DFT results

Q: What does r2SCAN with half a core hole give for an O atom (neighbours Ga at 1.90 Å (which has 4 O), Zn at 2.10 Å (4 O), In at 2.22 Å (5 O), In at 2.26 Å (6 O); 2.76 Å from the defect) at an O vacancy (charge +2; the missing O was bonded to 2 In, 1 Ga and 1 Zn; nearest metals Zn at 2.2 Å, In at 2.3 Å, In at 2.3 Å, Ga at 2.9 Å and Ga at 3.2 Å) in amorphous In-Ga-Zn oxide (In:Ga:Zn = 1:3:2) (1 eV broadening, energy scale calibrated to ZnO's measured peak) (remark: such values missed their lab check; a learned potential made the glass)?
A: The O K-edge absorption onset at a cross section of 0.25 Mb is 531.46 eV, the O K-edge XAS intensity-weighted average energy (IWAE, 528–548 eV) is 538.61 eV, the O K-edge XANES peak energy (peak 1 of 4) is 534.6 eV, the O K-edge NEXAFS peak energy (2nd peak out of 4) is 538.6 eV, the O K-edge absorption peak energy (3rd of 4 peaks) is 541.2 eV and the position of the 4th of 4 absorption peaks at the O K edge is 543.6 eV.

Task: estimate the LAK with a full core hole on r2SCAN geometries result for an O atom (neighbours Zn at 1.92 Å (which has 4 O), In at 2.05 Å (5 O), In at 2.12 Å (5 O); 2.47 Å from the defect) at an O vacancy (charge +2; the missing O was bonded to 3 In; nearest metals In at 2.2 Å, In at 2.4 Å, In at 2.7 Å, Zn at 2.9 Å and In at 3.4 Å) in amorphous In-Zn oxide (In:Zn = 5:1) (1 eV broadening, energy scale calibrated to ZnO's measured peak) (remark: such values missed their lab check; a learned potential made the glass).
Answer: O K-edge absorption onset at a cross section of 0.25 Mb 530.93 eV, O K-edge XAS intensity-weighted average energy (IWAE, 528–548 eV) 538.39 eV, O K-edge XANES peak energy (peak 1 of 3) 533.9 eV, O K-edge NEXAFS peak energy (2nd peak out of 3) 542.3 eV and O K-edge absorption peak energy (3rd of 3 peaks) 544.5 eV

Task: estimate the r2SCAN with half a core hole result for an O atom (neighbours Zn at 1.87 Å (which has 3 O), Zn at 1.90 Å (4 O), In at 2.07 Å (4 O)) in a-InGaZnO$_4$ (low density, 5.53 g/cc) (pristine, quenched model 8, 1 eV broadening, energies calibrated against the measured ZnO peak) (remark: such values missed their lab check; a learned potential made the glass).
Answer: O K-edge absorption onset at a cross section of 0.25 Mb 531.14 eV, O K-edge XAS intensity-weighted average energy (IWAE, 528–548 eV) 538.84 eV, O K-edge XANES peak energy (peak 1 of 3) 536.2 eV, O K-edge NEXAFS peak energy (2nd peak out of 3) 540.0 eV and O K-edge absorption peak energy (3rd of 3 peaks) 546.6 eV

Q: What does r2SCAN with a full core hole give for an O atom (neighbours Ga at 1.80 Å (which has 4 O), Zn at 1.91 Å (4 O), Ga at 1.99 Å (5 O)) in amorphous oxide of Ga and Zn in the atomic ratio 2:1 (pristine, quenched model 3, 1 eV broadening, energies calibrated against the measured ZnO peak) (remark: such values missed their lab check; a learned potential made the glass)?
A: The O K-edge absorption onset at a cross section of 0.25 Mb is 532.02 eV, the O K-edge XAS intensity-weighted average energy (IWAE, 528–548 eV) is 538.94 eV, the O K-edge XANES peak energy (peak 1 of 4) is 534.1 eV, the O K-edge NEXAFS peak energy (2nd peak out of 4) is 536.5 eV, the O K-edge absorption peak energy (3rd of 4 peaks) is 539.6 eV and the position of the 4th of 4 absorption peaks at the O K edge is 543.9 eV.

Q: What does LAK with a full core hole on r2SCAN geometries give for an O atom (neighbours Ga at 1.87 Å (which has 5 O), In at 2.08 Å (4 O), In at 2.21 Å (5 O); 1.61 Å from the defect) at an O vacancy (charge +2; the missing O was bonded to 2 In, 1 Ga and 1 Zn; nearest metals In at 2.1 Å, Ga at 2.4 Å, In at 2.7 Å, Zn at 2.7 Å and In at 3.5 Å) in a-In–Ga–Zn–O with cation ratio In:Ga:Zn = 2:1:1 (smeared by 1 eV, energy axis anchored to the peak position measured for ZnO) (remark: such values missed their lab check; a learned potential made the glass)?
A: The O K-edge absorption onset at a cross section of 0.25 Mb is 531.68 eV, the O K-edge XAS intensity-weighted average energy (IWAE, 528–548 eV) is 538.53 eV, the O K-edge XANES peak energy (peak 1 of 3) is 533.6 eV, the O K-edge NEXAFS peak energy (2nd peak out of 3) is 537.4 eV and the O K-edge absorption peak energy (3rd of 3 peaks) is 544.2 eV.

Task: estimate the r2SCAN with a full core hole result for an O atom (neighbours Ga at 1.85 Å (which has 4 O), Ga at 1.90 Å (5 O), In at 2.12 Å (6 O); 3.77 Å from the defect) at an O vacancy (charge +2; the missing O was bonded to 2 Ga and 1 Zn; nearest metals Zn at 2.0 Å, Ga at 2.4 Å, Ga at 3.0 Å, Zn at 3.5 Å and In at 3.6 Å) in a-In–Ga–Zn–O with cation ratio In:Ga:Zn = 1:4:1 (smeared by 1 eV, energy axis anchored to the peak position measured for ZnO) (remark: such values missed their lab check; a learned potential made the glass).
Answer: O K-edge absorption onset at a cross section of 0.25 Mb 532.17 eV, O K-edge XAS intensity-weighted average energy (IWAE, 528–548 eV) 539.19 eV, O K-edge XANES peak energy (peak 1 of 2) 534.0 eV and O K-edge NEXAFS peak energy (2nd peak out of 2) 540.2 eV

Q: What does r2SCAN with half a core hole give for an O atom (neighbours Ga at 1.82 Å (which has 5 O), Ga at 1.82 Å (4 O), Ga at 1.93 Å (5 O)) in amorphous Ga2O3 (defect-free, quenched sample 7, 1 eV broadening, energy scale calibrated to ZnO's measured peak) (remark: such values missed their lab check; a learned potential made the glass)?
A: The O K-edge absorption onset at a cross section of 0.25 Mb is 533.36 eV, the O K-edge XAS intensity-weighted average energy (IWAE, 528–548 eV) is 539.74 eV, the O K-edge XANES peak energy (peak 1 of 3) is 535.4 eV, the O K-edge NEXAFS peak energy (2nd peak out of 3) is 538.4 eV and the O K-edge absorption peak energy (3rd of 3 peaks) is 540.8 eV.